First-principles data

- GaZn2PdBa (Imm2): r2SCAN occupation n_5p per Ba atom 6.0, centre of gravity of the occupied Ba 5p states with respect to the Fermi energy -13.48 eV, occupation n_4d per Pd atom 9.5, centre of gravity of the occupied Pd 4d states with respect to the Fermi energy -2.93 eV, occupation n_3d per Zn atom 10, centre of gravity of the occupied Zn 3d states with respect to the Fermi energy -7.30 eV
- MnSr2TeO6 (P21/c): r2SCAN+U shifted to the HSE06 gap n_∞ 1.96, electronic contribution to the dielectric constant 3.85, refractive index at a wavelength of 589 nm 2.01, birefringence Δn at long wavelengths 0.012, refractive-index anisotropy at 589 nm 0.014, photon energy at which the direct absorption coefficient reaches 1 μm⁻¹ 3.49 eV